DFT results

We ran PBEsol ΔSCF on r²SCAN+rVV10 geometries on a C atom (bonded to 3 H and C; one of 8 alike) of intact adsorbed Ti(OiPr)4 on pristine NiSi(010) in the Pnma setting with b as the smallest lattice parameter (0.44 nm⁻² coverage) (remark: not checked against measurements; the thin slab distorts; the surface is metastable, as it has a lower form; partly dissociated, with a bond stretched by over 18%) and found that its core-level C 1s binding-energy shift (relative to C bonded to 3 H and C in gaseous Ti(OiPr)4, after adding the adsorbate-free surface's work function) is -0.20 eV.
We ran PBEsol ΔSCF on r²SCAN+rVV10 geometries on a C atom (in C9H21O3Ti; bonded to 3 H and C; one of 6 alike) of the adsorbed product of the step O-H* + Ti(OiPr)4 → O-Ti(OiPr)3* + iPrOH on hydroxylated (-111) surface of monoclinic HfO2 (2.3 terminal OH/nm², 2.3 bridging OH/nm², 2.3 H2O/nm²) (0.76 nm⁻² coverage) (remark: not checked against measurements; the product may have lower forms) and found that its core-level C 1s binding-energy shift (relative to C bonded to 3 H and C in gaseous Ti(OiPr)4) is -0.56 eV.
When a C atom (bonded to H and 2 C, and to Si of the surface) of intact adsorbed pyridine on Si(111)-2×2 with adatoms plus rest atoms, clean (0.65 nm⁻² coverage) is calculated with PBEsol ΔSCF on r²SCAN+rVV10 geometries (remark: not checked against measurements; the real surface's full reconstruction is left out), the core-level C 1s binding-energy shift (relative to C bonded to H and 2 C in gaseous pyridine, 1.39 and 1.39 Å from its heavy neighbours) is -1.88 eV.
When a C atom (in a molecule with no bond to the surface; bonded to 3 H and O) of intact adsorbed Hf(MeCp)2Me(OMe) on α-cristobalite SiO2(101) surface with 2.4 OSi(CH3)3 and 2.4 OH groups per nm² (0.61 nm⁻² coverage) is calculated with PBEsol ΔSCF on r²SCAN+rVV10 geometries (remark: not checked against measurements; one of several forms of this termination), the core-level C 1s binding-energy shift (relative to C bonded to 3 H and O in gaseous Hf(MeCp)2Me(OMe)) is -1.39 eV.
We ran PBEsol ΔSCF on HSE06 geometries on a C atom (bonded to 1 H at 1.09 Å and 3 Si at 1.79 to 1.84 Å; bonded to the added H; 1.0 Å into the 4H-SiC from the interface) at N on C's site with added H (charge 0; 2.1 Å into the 4H-SiC from the interface) in a stack of SiO2 on 4H-SiC(11-20) (remark: atoms' shifts narrowly missed their lab check; one small model of the interface) and found that its ΔEB(C 1s) relative to the same atom in the defect-free system is -1.63 eV, its C 1s binding-energy shift excluding final-state screening, vs. the same atom with no defect is -1.78 eV and its final-state contribution to the C 1s core-level shift relative to the same atom without the defect is 0.15 eV.
When a C atom (bonded to 3 H and C) of intact adsorbed Si(nPr)Cl3 on bare W(110) (coverage 0.88 per nm²) is calculated with PBEsol ΔSCF on r²SCAN+rVV10 geometries (remark: not checked against measurements; at best metastable, as a reacted form is lower), the core-level C 1s binding-energy shift (relative to C bonded to 3 H and C in gaseous Si(nPr)Cl3, after adding the adsorbate-free surface's work function) is -1.22 eV.
We ran PBEsol ΔSCF on r²SCAN+rVV10 geometries on a C atom (in C6H14N; bonded to H, N and 2 C; C-N 1.50 Å, C-C 1.53 Å) of the adsorbed product of the step SiH3(NiPr2) → SiH3* + NiPr2* on O-covered Mo(110) (0.50 ML, threefold sites, 2×1) (0.89 nm⁻² coverage) (remark: not checked against measurements; the product may have lower forms) and found that its core-level C 1s binding-energy shift (relative to C bonded to H, N and 2 C in gaseous SiH3(NiPr2), after adding the adsorbate-free surface's work function) is -1.14 eV.
We ran HSE06 ΔSCF on r²SCAN+rVV10 geometries on a C atom (bonded to O and 2 C, and to O of the surface) of intact adsorbed acetylacetone (enol) on hydroxylated (0001) surface of hexagonal La2O3 with 10.0 OH groups per nm² (0.83 nm⁻² coverage) (remark: not checked against measurements; one of several forms of this termination; the surface is metastable, as it has a lower form; at best metastable, as a reacted form is lower; a bond of the surface opens; a little less sure, as it converged slowly) and found that its ΔEb(C 1s) relative to the C site in an isolated Hacac molecule bonded to O and 2 C (non-H neighbors at 1.25, 1.43 and 1.50 Å) is -1.70 eV.
When a C atom (in CH3In; bonded to 3 H and In) of reacted InMe3 (split into CH3In (on Pt) and 2 × CH3 (on Pt)) on clean Pt(111) surface (0.94 nm⁻² coverage) is calculated with r²SCAN ΔSCF on r²SCAN+rVV10 geometries (remark: not checked against measurements; other products may be lower; a charge-transfer final state, so the main line may lie higher), the work-function-corrected C 1s BE shift (adsorbate-free surface Φ added) relative to C coordinated to 3 H and one In in trimethylindium (TMI) vapor is 0.08 eV and the final-state (screening) part of the C 1s shift (relative to C bonded to 3 H and In in gaseous InMe3, after adding the adsorbate-free surface's work function) is -2.04 eV.
When a C atom (in C6H5CoO; bonded to H, 2 C and Co; one of 5 alike) of the adsorbed product of the step CoCp(CO)2 → Co(C5H5)(CO)* + CO* on clean Cu(100) surface (0.99 nm⁻² coverage) is calculated with RPBE ΔSCF on r²SCAN+rVV10 geometries (remark: not checked against measurements; the product may have lower forms), the core-level C 1s binding-energy shift (relative to C bonded to H, 2 C and Co in gaseous CoCp(CO)2, after adding the adsorbate-free surface's work function) is -1.79 eV.
We ran HSE06 ΔSCF on r²SCAN+rVV10 geometries on a C atom (in C2H4O; bonded to H, O and C, and to O of the surface) of reacted MeCHO (turned into C2H5O2 (with OH from the slab, on Ti)) on hydroxyl-covered anatase TiO2(001) with a terminal OH density of 4.7 × 10¹⁴ cm⁻² (0.78 nm⁻² coverage) (remark: not checked against measurements; the real surface's full reconstruction is left out; other products may be lower) and found that its core-level C 1s binding-energy shift (relative to C bonded to H, O and C in gaseous MeCHO) is -0.92 eV.
When a C atom (bonded to 2 H and 2 C; one of 5 alike) of intact adsorbed (1,5-cyclooctadiene)(ethylcyclopentadienyl)iridium on Ir(111), with a quarter layer of O in fcc hollows (2×2) (coverage 0.98 per nm²) is calculated with PBEsol ΔSCF on r²SCAN+rVV10 geometries (remark: not checked against measurements; the hole is probably overscreened in this small cell; a charge-transfer final state, so the main line may lie higher), the core-level C 1s binding-energy shift (relative to C bonded to 2 H and 2 C in gaseous Ir(EtCp)(cod), a mean over 5 such atoms, after adding the adsorbate-free surface's work function) is 1.07 eV.
We ran HSE06 ΔSCF on r²SCAN+rVV10 geometries on a C atom (bonded to 2 H and 2 C; C-C 1.49 to 1.53 Å) of intact adsorbed Ru(EtCp)2 on bare β-Si3N4(0001) (coverage 0.67 per nm²) (remark: not checked against measurements; the surface is metastable, as it has a lower form; partly dissociated, with a bond stretched by over 18%) and found that its core-level C 1s binding-energy shift (relative to C bonded to 2 H and 2 C in gaseous Ru(EtCp)2) is 0.37 eV.
When a C atom (bonded to H, 2 C and Ru, and to Pd of the surface) of intact adsorbed Ru(EtCp)2 on clean Pd(111) surface (0.95 nm⁻² coverage) is calculated with PBEsol ΔSCF on r²SCAN+rVV10 geometries (remark: not checked against measurements; partly dissociated, with a bond stretched by over 18%), the C 1s core-level shift (CLS), vacuum-aligned by adding the adsorbate-free surface's work function, referenced to C bonded to H, 2 C and Ru in an isolated Ru(EtCp)2 molecule (heavy-neighbour distances 1.43, 1.43 and 2.18 Å) is -0.08 eV.
We ran PBEsol ΔSCF on r²SCAN+rVV10 geometries on a C atom (in a molecule with no bond to the surface; bonded to 3 H and C; one of 3 alike) of intact adsorbed GaEt3 on Ru(0001), with a full layer of H in fcc hollows (coverage 0.99 per nm²) (remark: not checked against measurements) and found that its C 1s CLS (reference: C bonded to 3 H and C in gas-phase Et3Ga, work function φ of the adsorbate-free surface added) is -1.45 eV.
We ran HSE06 ΔSCF on r²SCAN+rVV10 geometries on a C atom (bonded to H, C and 2 Co) of intact adsorbed dicobalt hexacarbonyl tert-butylacetylene on ZrO2(-111) (monoclinic, hydroxylated, bridging OH at 4.5 nm⁻²) (0.75 nm⁻² coverage) (remark: not checked against measurements; at best metastable, as a reacted form is lower; less sure, as electrons probably drifted into a level that the hole pulls down) and found that its core-level C 1s binding-energy shift (relative to C bonded to H, C and 2 Co in gaseous CCTBA) is -0.83 eV.
We ran PBEsol ΔSCF on r²SCAN+rVV10 geometries on a C atom (in C4H10AlO3; bonded to 2 H, O and C) of the adsorbed product of the step O-AlEt2* + O3 → O-AlEt(CH2CH2-OOOH)* (earlier: AlEt3 monomer binds at O-H and loses Et as C2H6) on hydroxylated alpha-phase Al2O3 (0001) with 15.3 × 10¹⁴ bridging OH groups per cm² (0.73 nm⁻² coverage) (remark: not checked against measurements; the product may have lower forms) and found that its C 1s core-level shift with respect to C bound to 3 H and one C in gas-phase triethylaluminum is -0.02 eV.
When a C atom (bonded to 3 H and Si) of intact adsorbed SiMeCl3 on bare TiN(100) (coverage 0.86 per nm²) is calculated with r²SCAN ΔSCF on r²SCAN+rVV10 geometries (remark: not checked against measurements; at best metastable, as a reacted form is lower), the core-level C 1s binding-energy shift (relative to C bonded to 3 H and Si in gaseous SiMeCl3, after adding the adsorbate-free surface's work function) is -3.06 eV, the initial-state part of the C 1s shift (relative to C bonded to 3 H and Si in gaseous SiMeCl3, after adding the adsorbate-free surface's work function) is -0.89 eV and the final-state (screening) part of the C 1s shift (relative to C bonded to 3 H and Si in gaseous SiMeCl3, after adding the adsorbate-free surface's work function) is -2.17 eV.
When a C atom (in C2H5; bonded to 2 H and C, and to Al of the surface) of the adsorbed product of the step ZnEt2 → ZnEt* + Et* on clean AlN(10-10) (1.08 nm⁻² coverage) is calculated with HSE06 ΔSCF on r²SCAN+rVV10 geometries (remark: not checked against measurements; the product may have lower forms), the C 1s XPS binding-energy shift relative to C bonded to 3 H and C in gaseous diethylzinc (DEZ) is -2.03 eV.
We ran PBEsol ΔSCF on r²SCAN+rVV10 geometries on a C atom (in C4F5; bonded to 2 C and F; C-C 1.33 to 1.40 Å, C-F 1.44 Å) of reacted hexafluorobutadiene (split into C4F5 (on Mg and O) and F (on Mg)) on clean MgO(100) (0.71 nm⁻² coverage) (remark: not checked against measurements; other products may be lower) and found that its core-level C 1s binding-energy shift relative to C bonded to 2 C and F in gaseous C4F6 is -2.40 eV.
When a C atom (in C4H10Ga; bonded to 3 H and C; C-C 1.53 Å) of the adsorbed product of the step O-H* + GaEt3 → O-GaEt2* + C2H6 on hydroxylated β-Ga2O3(010), with 5.8 terminal OH and 5.8 bridging OH per nm² (coverage 0.73 per nm²) is calculated with PBEsol ΔSCF on r²SCAN+rVV10 geometries (remark: not checked against measurements; the product may have lower forms), the ΔBE(C 1s) vs. C bonded to 3 H and C in GaEt3(g) is -0.52 eV.
We ran PBEsol ΔSCF on r²SCAN+rVV10 geometries on a C atom (in C5H7O2; bonded to O and 2 C; one of 2 alike) of reacted acetylacetone (enol) (split into C5H7O2 (on Zn) and H (on O)) on fluorinated ZnO(10-10) (wurtzite) with F at 11.9 per nm² (0.75 nm⁻² coverage) (remark: not checked against measurements; the surface is metastable, as it has a lower form; other products may be lower) and found that its ΔBE of C 1s with respect to C bonded to O and 2 C in isolated acetylacetone (C-O 1.25 Å, C-C 1.43 to 1.50 Å) is 0.05 eV.
When a C atom (in C2H6Al; bonded to 3 H and Al; one of 2 alike) of the adsorbed product of the step AlHMe2 → AlMe2* + H* on clean Al(111) surface (0.91 nm⁻² coverage) is calculated with PBEsol ΔSCF on r²SCAN+rVV10 geometries (remark: not checked against measurements; the product may have lower forms), the core-level C 1s binding-energy shift (relative to C bonded to 3 H and Al in gaseous AlHMe2, after adding the adsorbate-free surface's work function) is -2.22 eV.
When a C atom (in CH3In; bonded to 3 H and In) of reacted InMe3 (split into CH3In (on Ge and Si), CH3 (on Ge) and CH3 (on Si)) on p(2×2) asymmetric-dimer phase of clean Si0.5Ge0.5(100) (0.82 nm⁻² coverage) is calculated with PBEsol ΔSCF on r²SCAN+rVV10 geometries (remark: not checked against measurements; one random arrangement of the alloy; other products may be lower), the ΔEB(C 1s) relative to gas-phase TMIn (C bound to 3 H and In) is -0.97 eV.